Calculations on Ba3SrO4 (Cmmm) with DFT (PBEsol) yield a hole mass (harmonic mean over directions) of 0.927 m_e, a shear modulus (Hill average) of 41.24 GPa, a Young's modulus (Hill average) of 105.7 GPa, a Poisson's ratio (Hill average) of 0.282, a longitudinal speed of sound in a polycrystal of 4.781 km/s and a transverse speed of sound in a polycrystal of 2.636 km/s. Calculations on AgAuHgO4 (P-1) with optB88-vdW yield a hole mass (harmonic mean over directions) of 2.485 m_e. Calculations on Be2ZnHgS4 (Pm) with DFT (r2SCAN) yield a hole mass (harmonic mean over directions) of 0.899 m_e, a shear modulus (Hill average) of 39.94 GPa, a Young's modulus (Hill average) of 102.8 GPa, a highest zone-centre vibration of the computed cell of 578.1 cm⁻¹, an energy of mixing from BeZnS2 and BeHgS2 in the Pmn21 structure of 9.360 meV/atom and a Poisson's ratio (Hill average) of 0.286. Calculations on Cs4SeSO6 (P3m1) with DFT (r2SCAN) (remark: doubtful) yield a hole mass (harmonic mean over directions) of 3.744 m_e.